With HSE06+D3, we obtain for C4H9NO4Se in Pc (at 4 GPa) a longest O–neighbour distance in the first coordination sphere of 1.268 angstrom and a ΔV/V of -15.07 %.
Calculations on MgAg$_{2}$C$_{2}$O$_{6}$ in P$\bar{3}$ with r2SCAN+rVV10 (remark: doubtful) yield a hole eff. mass (directional harmonic avg.) of 2.172 m0.